{"formula": "orthorhombic BaAu2GeS4(001) surface", "sg": "C222_1", "case": "terminated by a half layer of Ba, with S beneath, from the bulk band edges", "xc": "HSE06", "conduction band minimum below the vacuum level [eV]": 2.36}
{"formula": "triclinic C12H12CdI2N6(010) surface", "sg": "P-1", "case": "H-terminated, with C and NH2 beneath, from the bulk band edges", "xc": "r2SCAN+rVV10", "conduction band minimum below the vacuum level [eV]": 3.53}
{"formula": "chalcopyrite MgSnAs2", "sg": "I-42d", "case": "(101) surface, ending in half a plane of As over Mg, As and Sn, from the bulk band edges", "xc": "HSE06", "conduction band minimum below the vacuum level [eV]": 3.60}
{"formula": "zincblende GeSi(111) surface", "case": "Ge-terminated, with Si beneath, from the bulk band edges", "xc": "r2SCAN", "conduction band minimum below the vacuum level [eV]": 4.24}
{"formula": "tetragonal AgIn2AsTe2(100) surface", "sg": "I-4m2", "case": "AgIn2AsTe2-terminated, with AgIn2AsTe2 beneath, from the bulk band edges", "xc": "r2SCAN+rVV10", "conduction band minimum below the vacuum level [eV]": 4.81}
{"formula": "NiV2O6", "sg": "P-1", "case": "(11-1) surface, ending in 3 O over Ni, from the bulk band edges", "xc": "HSE06", "conduction band minimum below the vacuum level [eV]": 5.00}
{"formula": "monoclinic Cu2(OH)3Cl(121) surface", "sg": "P2_1/m", "case": "terminated by 3 O, with H3Cl beneath, from the bulk band edges", "xc": "HSE06", "conduction band minimum below the vacuum level [eV]": 3.55}
{"formula": "orthorhombic LiTbO2(100) surface", "sg": "Pnma", "case": "O-terminated, with Tb beneath, from the bulk band edges", "xc": "r2SCAN", "remark": "4f levels left out", "conduction band minimum below the vacuum level [eV]": 1.58}
{"formula": "hexagonal LaAgO2(10-11) surface", "sg": "P6_3/mmc", "case": "terminated by a half layer of La, with O beneath, from the bulk band edges", "xc": "r2SCAN", "conduction band minimum below the vacuum level [eV]": 0.83}
{"formula": "orthorhombic Ba4B2ON4(001) surface", "sg": "Cmce", "case": "Ba-terminated, with 2 N beneath, from the bulk band edges", "xc": "HSE06", "conduction band minimum below the vacuum level [eV]": -0.04}
{"formula": "chalcopyrite InGaSb2(101) surface", "case": "terminated by a half layer of Sb, with In beneath, from the bulk band edges", "xc": "HSE06", "conduction band minimum below the vacuum level [eV]": 4.03}
{"formula": "monoclinic Ag2In2SeS3(001) surface", "sg": "C2", "case": "S-terminated, with In beneath, from the bulk band edges", "xc": "HSE06", "conduction band minimum below the vacuum level [eV]": 5.04}